Computed values

1. BaAu2GeS4 (space group I222): r2SCAN+rVV10 ρ_calc 6.17 g/cm3, formation energy with respect to competing phases 16 meV atom⁻¹, cohesive energy E_c 4.14 eV/atom
2. As3Se4I (space group R3m), gap: HSE06, wavelength: 589, thickness: 100: PBE+D3 theoretical Kane energy E_P of the lowest direct interband transition 0.32 eV
3. LiTi2Zn2Al (space group P4/mmm): r2SCAN meta-GGA formation energy -0.28 eV/atom
4. Be2BrF3 (space group Ima2): r2SCAN meta-GGA formation energy -2.90 eV/atom